First-principles data

r2SCAN+rVV10 and PBEsol+U run on CrAgP2Se6 (No. 5) finished: peak electromechanical coupling k² of the shear thickness mode = 0.1 %, largest effective e31 of a substrate-clamped film = 0.08 C/m2, maximum harvesting FOM (e31,f)²/(ε_0ε_r) = 0.04 GPa
r2SCAN+U and HSE06 run on InGeMoO6 (No. 102) finished: peak electromechanical coupling k² of the shear thickness mode = 1.5 %, largest effective e31 of a substrate-clamped film = 0.99 C/m2, maximum harvesting FOM (e31,f)²/(ε_0ε_r) = 3.5 GPa
DFT-r2SCAN run on ZnS (No. 156) finished: peak electromechanical coupling k² of the shear thickness mode = 0.4 %, largest effective e31 of a substrate-clamped film = 0.15 C/m2, maximum harvesting FOM (e31,f)²/(ε_0ε_r) = 0.3 GPa
r2SCAN+rVV10 and r2SCAN run on ordered In0.2Al0.8Sb (No. 44) finished: peak electromechanical coupling k² of the shear thickness mode = 0.2 %, largest effective e31 of a substrate-clamped film = 0.09 C/m2, maximum harvesting FOM (e31,f)²/(ε_0ε_r) = 0.1 GPa
DFT-r2SCAN run on TiK2F6 (No. 186) finished: peak electromechanical coupling k² of the shear thickness mode = 0.2 %, largest effective e31 of a substrate-clamped film = 0.05 C/m2, maximum harvesting FOM (e31,f)²/(ε_0ε_r) = 0.04 GPa
r2SCAN+rVV10 and HSE06 run on VP2S6 (No. 1) finished: peak electromechanical coupling k² of the shear thickness mode = 1.1 %, largest effective e31 of a substrate-clamped film = 0.31 C/m2, maximum harvesting FOM (e31,f)²/(ε_0ε_r) = 0.62 GPa
DFT-r2SCAN run on wurtzite BeO (No. 186) finished: peak electromechanical coupling k² of the shear thickness mode = 0.2 %, largest effective e31 of a substrate-clamped film = 0.21 C/m2, maximum harvesting FOM (e31,f)²/(ε_0ε_r) = 0.7 GPa
DFT-r2SCAN run on Tl3AsO4 (No. 173) finished: peak electromechanical coupling k² of the shear thickness mode = 2.0 %, largest effective e31 of a substrate-clamped film = 0.21 C/m2, maximum harvesting FOM (e31,f)²/(ε_0ε_r) = 0.41 GPa
DFT-r2SCAN run on LiKSi2O5 (No. 4) finished: peak electromechanical coupling k² of the shear thickness mode = 1.2 %, largest effective e31 of a substrate-clamped film = 0.19 C/m2, maximum harvesting FOM (e31,f)²/(ε_0ε_r) = 0.59 GPa
r2SCAN+rVV10 and r2SCAN run on AlSiAsS (P3m1) finished: peak electromechanical coupling k² of the shear thickness mode = 0.6 %, largest effective e31 of a substrate-clamped film = 0.06 C/m2, maximum harvesting FOM (e31,f)²/(ε_0ε_r) = 0.07 GPa
DFT-r2SCAN run on WMg3N4 (No. 31) finished: peak electromechanical coupling k² of the shear thickness mode = 13.0 %, largest effective e31 of a substrate-clamped film = 1.26 C/m2, maximum harvesting FOM (e31,f)²/(ε_0ε_r) = 16.0 GPa
r2SCAN+rVV10 and r2SCAN run on AgBaAs (No. 187) finished: peak electromechanical coupling k² of the shear thickness mode = 0.0 %, largest effective e31 of a substrate-clamped film = 0.05 C/m2, maximum harvesting FOM (e31,f)²/(ε_0ε_r) = 0.02 GPa
DFT-r2SCAN run on PtCaTeO6 (No. 149) finished: peak electromechanical coupling k² of the shear thickness mode = 0.9 %, largest effective e31 of a substrate-clamped film = 0.34 C/m2, maximum harvesting FOM (e31,f)²/(ε_0ε_r) = 1.3 GPa
DFT-r2SCAN run on AlCuGeS4 (No. 82) finished: peak electromechanical coupling k² of the shear thickness mode = 0.4 %, largest effective e31 of a substrate-clamped film = 0.13 C/m2, maximum harvesting FOM (e31,f)²/(ε_0ε_r) = 0.22 GPa
DFT-r2SCAN run on TaInMg2N4 (No. 121) finished: peak electromechanical coupling k² of the shear thickness mode = 1.9 %, largest effective e31 of a substrate-clamped film = 0.42 C/m2, maximum harvesting FOM (e31,f)²/(ε_0ε_r) = 2.3 GPa
r2SCAN+U and HSE06 run on MoSc2MgO6 (No. 1) finished: peak electromechanical coupling k² of the shear thickness mode = 1.1 %, largest effective e31 of a substrate-clamped film = 0.48 C/m2, maximum harvesting FOM (e31,f)²/(ε_0ε_r) = 1.8 GPa
r2SCAN+rVV10 and r2SCAN run on 4H-SnSe2 finished: peak electromechanical coupling k² of the shear thickness mode = 0.4 %, largest effective e31 of a substrate-clamped film = 0.08 C/m2, maximum harvesting FOM (e31,f)²/(ε_0ε_r) = 0.05 GPa
r2SCAN+rVV10 and r2SCAN run on MgSrBaAsP (No. 36) finished: peak electromechanical coupling k² of the shear thickness mode = 6.8 %, largest effective e31 of a substrate-clamped film = 0.69 C/m2, maximum harvesting FOM (e31,f)²/(ε_0ε_r) = 3.6 GPa
r2SCAN and PBEsol+U run on Zr2FeS4 (No. 8) finished: peak electromechanical coupling k² of the shear thickness mode = 1.7 %, largest effective e31 of a substrate-clamped film = 0.56 C/m2, maximum harvesting FOM (e31,f)²/(ε_0ε_r) = 0.87 GPa
DFT-r2SCAN run on PbRe2O8 (P31m) finished: peak electromechanical coupling k² of the shear thickness mode = 15.4 %, largest effective e31 of a substrate-clamped film = 0.62 C/m2, maximum harvesting FOM (e31,f)²/(ε_0ε_r) = 2.7 GPa
DFT-r2SCAN run on Pr3Si2O7Cl3 (No. 4) finished: peak electromechanical coupling k² of the shear thickness mode = 3.4 %, largest effective e31 of a substrate-clamped film = 0.27 C/m2, maximum harvesting FOM (e31,f)²/(ε_0ε_r) = 0.64 GPa
r2SCAN+rVV10 and r2SCAN run on HgCdS2 (R3m) finished: peak electromechanical coupling k² of the shear thickness mode = 9.2 %, largest effective e31 of a substrate-clamped film = 0.67 C/m2, maximum harvesting FOM (e31,f)²/(ε_0ε_r) = 3.3 GPa
DFT-r2SCAN run on Zn3GaB6PO12 (R3m) finished: peak electromechanical coupling k² of the shear thickness mode = 0.3 %, largest effective e31 of a substrate-clamped film = 0.17 C/m2, maximum harvesting FOM (e31,f)²/(ε_0ε_r) = 0.4 GPa
DFT-r2SCAN run on PtNa2S2 (No. 36) finished: peak electromechanical coupling k² of the shear thickness mode = 0.4 %, largest effective e31 of a substrate-clamped film = 0.10 C/m2, maximum harvesting FOM (e31,f)²/(ε_0ε_r) = 0.14 GPa